Simulation summary

formula & system & method & remark & result \\
\hline
a free-standing (011) film of 4 cation layers cut from polar orthorhombic (Pca21) HfO2 & polar axis c, bare & one-shot HSE06 on r²SCAN+rVV10 orbitals and geometries & not checked against measurements; includes the effect of the field from its faces' net charge; it may have no barrier to the lower form; only metastable & excess energy per surface area (mean of both faces, relative to the crystal) 1.718 J/m²; energy relative to the bulk monoclinic (P21/c) phase 1067.7 meV per cation \\
a free-standing (112) film of 8 cation layers cut from tetragonal (P42/nmc) Hf0.5Zr0.5O2 & indexed on a 3.6 × 3.6 × 5.2 Å cell, Hf and Zr in alternate planes, 1×2 cell, bare & r²SCAN+rVV10 & not checked against measurements; the film left that phase as it relaxed, and what it became depends on the search & excess energy per surface area (mean of both faces, relative to the crystal) 1.773 J/m²; energy relative to the bulk monoclinic (P21/c) phase 602.2 meV per cation; magnitude of the difference between its faces' vacuum levels 0.00 eV \\
unsupported (111) nanosheet comprising 3 cationic layers of orthorhombic Pca21-ZrO$_2$ & polar axis c, with 4 H2O taken up on each face per 46 Å² cell & PBEsol on r²SCAN+rVV10 geometries & not checked against measurements; includes the effect of the field from its faces' net charge & excess energy per surface area (mean of both faces, relative to the crystal and free H2O at 0 K) -0.347 J/m²; energy relative to the bulk monoclinic (P21/c) phase and free H2O at 0 K -112.8 meV per cation \\